Simulation summary

amorphous InGaZnO4, O atom (of a hydroxyl; neighbours Ga at 1.91 Å (which has 5 O), In at 2.27 Å (6 O), In at 2.57 Å (6 O); H at 0.982 Å; 0.98 Å from the defect) at interstitial H (charge +1; as a hydroxyl; nearest metals Ga at 2.4 Å, In at 2.5 Å, In at 2.7 Å, In at 2.9 Å and In at 3.0 Å) by HSE06 ΔSCF on r2SCAN geometries (remark: a learned potential made the glass; without the cell's charged background, about 0.2 eV higher per unit of positive charge) → core-level O 1s binding-energy shift (relative to its element's mean in the defect-free film) 1.73 eV